DFT results

crystal & space group & case & method & unit-cell parameter a [Å] & unit-cell parameter b [Å] & c-axis lattice parameter [Å] & ⟨d⟩ from the doped site to its 4 NNs [Å] & relative change in volume per atom [%] \\
\hline
monoclinic SnSi₇C₈ & Cm, no. 8 & P_C defect (site 3 of 8), substituted fraction x = 1/16 & DFT (r2SCAN) & 21.52 & 3.174 & 5.510 & 2.194 & 3.689 \\